r2SCAN+rVV10//rev-vdW-DF2 predicts that SiH3 adsorbed on the Br-precovered (6.5 nm⁻²), Si-terminated (112) surface of tetragonal MoSi2 (1.24 nm² surface supercell) (remark: the same calculation in rev-vdW-DF2 missed its lab check on clean surfaces; the surface itself rearranges; the layer rearranges into a higher form than its reference, and a lower one may exist; the layer has a lower arrangement that the search missed) has a formation energy with SiH4(g) and H2(g) as reference states of -0.11 eV and a coverage-induced change in adsorption energy from the clean surface (positive if weaker) of 0.75 eV.